Simulation summary

the reaction Zr(CH3)2(Cp)* → Zr(CH3)(Cp)* + CH3* on Al-terminated D023-ZrAl3(110) was studied in rev-vdW-DF2, where its Zr-C distance in the transition state (breaking bond) equals 3.15 Å, its magnitude of the transition state's imaginary frequency (rigid slab) equals 109 cm-1, its net Bader charge on the adsorbate in the transition state equals -0.60 e and its zero-point correction to the forward barrier equals -0.02 eV.